Simulation summary

According to r2SCAN meta-GGA, cubic Ag8 Si2 Zn3 in I-43m has a magnetic moment of 0.00 Bohr magnetons per atom.

At the r2SCAN meta-GGA level, AlB2-type YB2 in P6/mmm shows a current spin polarisation (positive for majority spin) of 0.00 %, a lowest plasma frequency ω_p along any direction of 4.78 eV, an ω_p (maximum over directions) of 5.40 eV, a bulk resistivity times mean free path, ρ_0λ of 12.2 10⁻¹⁶ Ω m², a ρ × λ (best axis) of 11.1 10⁻¹⁶ Ω m² and a highest ρλ among the transport axes of 15.1 10⁻¹⁶ Ω m².

At the r2SCAN meta-GGA level, zircon-type YAsO4 in I41/amd shows an orientationally averaged coefficient of linear thermal expansion α_L at 300 K from fully quasiharmonic r²SCAN calculations of 3.9 ppm/°C, a percentage of the positive CTE contribution offset by negative-Grüneisen modes at 300 K (r2SCAN) of 17 % and a κ_lat/α_linear (r2SCAN, 300 K) of 3.54 MW/m.

At the r2SCAN meta-GGA level, Pt5AsSe3 in Pc shows a magnetic moment of 0.00 Bohr magnetons per atom.